Computed values

PBEsol on HSE06 geometries gives Cr on Hf's site in HfZrO4 [Pc] (polar orthorhombic phase, Hf and Zr in alternate (001) planes, charge -1, spin 3/2, about C1 symmetry, nucleus: Zr with 7 O at 2.04 to 2.27 Å, 3.36 Å from the atom with the most spin) (remark: hardly checked against measurements for such a metal; the isotropic part lacks core polarization) a ⁹¹Zr anisotropic hyperfine coupling constant b (A∥ = a + 2b) of -0.31 MHz. r²SCAN on HSE06 geometries gives the carbon–magnesium complex (C_O–Mg_Zr) in monoclinic ZrO2 (charge 0, spin 1, on the O site with 3 Zr at a mean 2.09 Å, about C1 symmetry, nucleus: Zr with 6 O at 2.11 to 2.20 Å and 1 C at 2.36 Å, 2.36 Å from the atom with the most spin) (remark: the isotropic part lacks core polarization; in a test radical the isotropic part was over 25% off the all-electron value) a ⁹¹Zr anisotropic hyperfine coupling constant b (A∥ = a + 2b) of -5.12 MHz. r²SCAN on HSE06 geometries gives the aluminum–vacancy complex (Al_Si–Vac_O) in zircon-type ZrSiO4 (charge +2, spin 1/2, about C1 symmetry, nucleus: Zr with 8 O at 2.10 to 2.28 Å, 2.24 Å from the atom with the most spin) (remark: the isotropic part lacks core polarization; in a test radical the isotropic part was over 25% off the all-electron value) a ⁹¹Zr anisotropic hyperfine coupling constant b (A∥ = a + 2b) of 0.18 MHz. DD-PBE0 on HSE06 geometries predicts that the lanthanum–zirconium complex (La_Hf–Zr_Hf) in monoclinic HfO2 (charge +1, spin 1, about C1 symmetry, nucleus: Zr with 7 O at 2.05 to 2.20 Å, part of the defect, 2.05 Å from the atom with the most spin) (remark: the isotropic part lacks core polarization) has a ⁹¹Zr anisotropic hyperfine coupling constant b (A∥ = a + 2b) of -0.35 MHz.